Task: estimate the DFT (r2SCAN) result for the calcium copper oxide Ca2CuO3 (Immm, orthorhombic) (+1.2% shear strain between [001] and [100]).
Answer: density of states within about 0.2 eV of the Fermi energy 0.115 states/eV per atom, total energy per atom referenced to zero strain 0.278 meV atom⁻¹ and shear stress τ 0.594 GPa